Compound & Space group & Case & Method & Remark & Result \\
\hline
2H-tungsten diselenide & - & Na-on-W substitution (Na$_\text{W}$) & HSE06 hybrid DFT & - & d$_{min}$(Na–Se), q = 0 2.65 Å; Na off-site displacement, q = 0 0.05 Å; d$_{min}$(Na–Se), q = -1 2.64 Å; Na off-site displacement, q = -1 0.09 Å; d$_{min}$(Na–Se), q = -2 2.65 Å; Na off-site displacement, q = -2 0.04 Å \\
α-arsenic selenide & - & Na-on-As substitution (Na$_\text{As}$), 4e Wyckoff site, 3 Se neighbours, mean distance 2.42 Å & r2SCAN+rVV10 & - & d$_{min}$(Na–Se), q = -2 2.84 Å; Na off-site displacement, q = -2 0.54 Å \\
cristobalite-like germanium diselenide & I$\bar{4}$2d & Na-on-Ge substitution (Na$_\text{Ge}$) & DD-RSH-CAM & this charge state isn't settled & d$_{min}$(Na–Se), q = -1 2.68 Å; Na off-site displacement, q = -1 1.91 Å; d$_{min}$(Na–Se), q = -3 2.73 Å; Na off-site displacement, q = -3 0.04 Å \\
2H-molybdenum diselenide & - & Na-on-Mo substitution (Na$_\text{Mo}$) & r2SCAN+rVV10 & - & d$_{min}$(Na–Se), q = +1 2.68 Å; Na off-site displacement, q = +1 0.04 Å; d$_{min}$(Na–Se), q = 0 2.67 Å; Na off-site displacement, q = 0 0.06 Å \\
GeAsSe & Pnna & interstitial Na & DD-RSH-CAM & this charge state isn't settled & d$_{min}$(Na–Se), q = -1 2.74 Å \\